We ran r2SCAN+rVV10 shifted to the HSE06 gap on monoclinic Tl3CeBi2Se6 (thallium cerium bismuth selenide) [C2/m] and found that its RI (long-wavelength limit) is 3.11, its high-frequency dielectric constant is 9.64, its index of refraction at 589 nm is 3.46, its optical anisotropy Δn in the long-wavelength limit is 0.040, its birefringence value (Δn) at λ = 589 nm is 0.068 and its threshold energy for direct absorption of 1 per micrometer is 2.82 eV.

We ran r2SCAN+rVV10 shifted to the HSE06 gap on CmSCl [P2$_{1}$/c, no. 14] and found that its RI (long-wavelength limit) is 2.21, its high-frequency dielectric constant is 4.89, its index of refraction at 589 nm is 2.30, its optical anisotropy Δn in the long-wavelength limit is 0.137, its birefringence value (Δn) at λ = 589 nm is 0.167 and its ν$_{d}$ is 19.

We ran r2SCAN+rVV10 shifted to the HSE06 gap on C$_{24}$H$_{32}$FeN$_{8}$O$_{4}$ [P$\bar{1}$, no. 2] and found that its RI (long-wavelength limit) is 1.70, its high-frequency dielectric constant is 2.90, its index of refraction at 589 nm is 1.75, its optical anisotropy Δn in the long-wavelength limit is 0.247, its birefringence value (Δn) at λ = 589 nm is 0.294 and its ν$_{d}$ is 19.

We ran r2SCAN+rVV10 shifted to the HSE06 gap on FrTl4Cl5 [Immm] and found that its RI (long-wavelength limit) is 1.97, its high-frequency dielectric constant is 3.89, its index of refraction at 589 nm is 2.04, its optical anisotropy Δn in the long-wavelength limit is 0.021, its birefringence value (Δn) at λ = 589 nm is 0.022 and its ν$_{d}$ is 18.

When Cu$_{2}$Zn(PO$_{4}$)(OH)$_{3}$·2H$_{2}$O [P2$_{1}$/c, no. 14] is calculated with r2SCAN shifted to the HSE06 gap, the RI (long-wavelength limit) is 1.63, the high-frequency dielectric constant is 2.65, the index of refraction at 589 nm is 1.65, the optical anisotropy Δn in the long-wavelength limit is 0.056, the birefringence value (Δn) at λ = 589 nm is 0.062 and the ν$_{d}$ is 49.

When ErCo(CN)$_{6}$ [P6$_{3}$/mmc, no. 194] is calculated with r2SCAN shifted to the HSE06 gap, the RI (long-wavelength limit) is 1.56, the high-frequency dielectric constant is 2.45, the index of refraction at 589 nm is 1.59, the optical anisotropy Δn in the long-wavelength limit is 0.026, the birefringence value (Δn) at λ = 589 nm is 0.028 and the ν$_{d}$ is 39.

We ran r2SCAN+rVV10 shifted to the HSE06 gap on MgHBr [Pbca, no. 61] and found that its RI (long-wavelength limit) is 1.85, its high-frequency dielectric constant is 3.42, its index of refraction at 589 nm is 1.89, its optical anisotropy Δn in the long-wavelength limit is 0.020, its birefringence value (Δn) at λ = 589 nm is 0.022 and its ν$_{d}$ is 31.

When Ca3LaP2N [Immm] is calculated with r2SCAN shifted to the HSE06 gap, the RI (long-wavelength limit) is 2.70, the high-frequency dielectric constant is 7.31, the index of refraction at 589 nm is 3.12, the optical anisotropy Δn in the long-wavelength limit is 0.190, the birefringence value (Δn) at λ = 589 nm is 0.448 and the threshold energy for direct absorption of 1 per micrometer is 2.18 eV.

When C$_{12}$H$_{19}$Cl$_{2}$N$_{3}$OPd [P$\bar{1}$, no. 2] is calculated with r2SCAN+rVV10 shifted to the HSE06 gap, the RI (long-wavelength limit) is 1.70, the high-frequency dielectric constant is 2.88, the index of refraction at 589 nm is 1.72, the optical anisotropy Δn in the long-wavelength limit is 0.098, the birefringence value (Δn) at λ = 589 nm is 0.105 and the ν$_{d}$ is 37.

When brannerite-type ZnV$_{2}$O$_{6}$ [C2/m, no. 12] is calculated with r2SCAN shifted to the HSE06 gap, the RI (long-wavelength limit) is 2.30, the high-frequency dielectric constant is 5.31, the index of refraction at 589 nm is 2.41, the optical anisotropy Δn in the long-wavelength limit is 0.223, the birefringence value (Δn) at λ = 589 nm is 0.257 and the ν$_{d}$ is 17.

We ran r2SCAN+U+rVV10 shifted to the HSE06 gap on MgMnSnCl6 [P-31c] and found that its RI (long-wavelength limit) is 1.95, its high-frequency dielectric constant is 3.79, its index of refraction at 589 nm is 2.01, its optical anisotropy Δn in the long-wavelength limit is 0.001, its birefringence value (Δn) at λ = 589 nm is 0.003 and its ν$_{d}$ is 20.

When BaCo$_{2}$P$_{2}$ [P3$_{2}$21, no. 154] is calculated with r2SCAN shifted to the HSE06 gap, the RI (long-wavelength limit) is 6.37, the high-frequency dielectric constant is 40.6, the index of refraction at 589 nm is 3.05, the optical anisotropy Δn in the long-wavelength limit is 0.165, the birefringence value (Δn) at λ = 589 nm is 0.075 and the threshold energy for direct absorption of 1 per micrometer is 0.71 eV.

When Ho3Au3Sb4 [I-43d] is calculated with r2SCAN shifted to the HSE06 gap (remark: 4f levels left out), the RI (long-wavelength limit) is 4.60, the high-frequency dielectric constant is 21.1, the index of refraction at 589 nm is 5.45, the threshold energy for direct absorption of 1 per micrometer is 1.27 eV, the computed blueshift of the absorption onset from the bandgap is 0.31 eV and the threshold energy for direct absorption of 10 per micrometer is 1.62 eV.

Experimentally, K2GeF6 (P-3m1) has a refractive index of 1.381 (at 589 nm, least principal value). We ran r2SCAN shifted to the HSE06 gap on K$_{2}$GeF$_{6}$ [P6$_{3}$mc, no. 186] and found that its RI (long-wavelength limit) is 1.41, its high-frequency dielectric constant is 1.99, its index of refraction at 589 nm is 1.42, its optical anisotropy Δn in the long-wavelength limit is 0.005, its birefringence value (Δn) at λ = 589 nm is 0.005 and its ν$_{d}$ is 120.

When Ba$_{3}$LaAl$_{2}$O$_{8}$ [P2/c, no. 13] is calculated with r2SCAN shifted to the HSE06 gap, the RI (long-wavelength limit) is 1.91, the high-frequency dielectric constant is 3.65, the index of refraction at 589 nm is 2.06, the optical anisotropy Δn in the long-wavelength limit is 0.256, the birefringence value (Δn) at λ = 589 nm is 0.548 and the threshold energy for direct absorption of 1 per micrometer is 2.55 eV.

We ran r2SCAN+rVV10 shifted to the HSE06 gap on C10H19NO6 [P1] and found that its RI (long-wavelength limit) is 1.60, its high-frequency dielectric constant is 2.57, its index of refraction at 589 nm is 1.62, its optical anisotropy Δn in the long-wavelength limit is 0.028, its birefringence value (Δn) at λ = 589 nm is 0.030 and its ν$_{d}$ is 71.

We ran r2SCAN+rVV10 shifted to the HSE06 gap on RbGeVSe$_{3}$ [P2$_{1}$/m, no. 11] and found that its RI (long-wavelength limit) is 3.58, its high-frequency dielectric constant is 12.8, its index of refraction at 589 nm is 2.83, its optical anisotropy Δn in the long-wavelength limit is 1.424, its birefringence value (Δn) at λ = 589 nm is 0.192 and its threshold energy for direct absorption of 1 per micrometer is 0.27 eV.

We ran r2SCAN+rVV10 shifted to the HSE06 gap on Fr$_{2}$PmAgBr$_{6}$ [Fm$\bar{3}$m, no. 225] (remark: 4f levels left out) and found that its RI (long-wavelength limit) is 1.86, its high-frequency dielectric constant is 3.45, its index of refraction at 589 nm is 1.90, its ν$_{d}$ is 28, its threshold energy for direct absorption of 1 per micrometer is 4.85 eV and its computed blueshift of the absorption onset from the bandgap is 0.32 eV.

We ran r2SCAN+rVV10 shifted to the HSE06 gap on Bi3Te2Cl10 [P-1] and found that its RI (long-wavelength limit) is 2.35, its high-frequency dielectric constant is 5.52, its index of refraction at 589 nm is 2.13, its optical anisotropy Δn in the long-wavelength limit is 0.306, its birefringence value (Δn) at λ = 589 nm is 1.018 and its threshold energy for direct absorption of 1 per micrometer is 1.76 eV.

We ran r2SCAN shifted to the HSE06 gap on Na2ZnRhF7 [Imma] and found that its RI (long-wavelength limit) is 1.53, its high-frequency dielectric constant is 2.35, its index of refraction at 589 nm is 1.55, its optical anisotropy Δn in the long-wavelength limit is 0.037, its birefringence value (Δn) at λ = 589 nm is 0.042 and its ν$_{d}$ is 49.

We ran r2SCAN+rVV10 shifted to the HSE06 gap on PdZrSe$_{2}$ [P2$_{1}$/c, no. 14] and found that its RI (long-wavelength limit) is 3.59, its high-frequency dielectric constant is 12.9, its index of refraction at 589 nm is 3.94, its optical anisotropy Δn in the long-wavelength limit is 0.939, its birefringence value (Δn) at λ = 589 nm is 1.082 and its threshold energy for direct absorption of 1 per micrometer is 0.70 eV.

We ran r2SCAN+rVV10 shifted to the HSE06 gap on C$_{14}$H$_{8}$N$_{4}$S$_{6}$ [P$\bar{1}$, no. 2] and found that its RI (long-wavelength limit) is 2.01, its high-frequency dielectric constant is 4.03, its index of refraction at 589 nm is 2.04, its optical anisotropy Δn in the long-wavelength limit is 0.475, its birefringence value (Δn) at λ = 589 nm is 0.580 and its threshold energy for direct absorption of 1 per micrometer is 1.28 eV.

We ran r2SCAN shifted to the HSE06 gap on TlMnRuO$_{6}$ [P312, no. 149] and found that its RI (long-wavelength limit) is 2.83, its high-frequency dielectric constant is 8.00, its index of refraction at 589 nm is 3.52, its optical anisotropy Δn in the long-wavelength limit is 0.255, its birefringence value (Δn) at λ = 589 nm is 0.566 and its threshold energy for direct absorption of 1 per micrometer is 2.18 eV.

We ran r2SCAN shifted to the HSE06 gap on Fr2KRuF6 [Fm-3m] and found that its RI (long-wavelength limit) is 1.58, its high-frequency dielectric constant is 2.51, its index of refraction at 589 nm is 1.60, its threshold energy for direct absorption of 1 per micrometer is 7.07 eV, its computed blueshift of the absorption onset from the bandgap is 4.41 eV and its threshold energy for direct absorption of 10 per micrometer is 7.25 eV.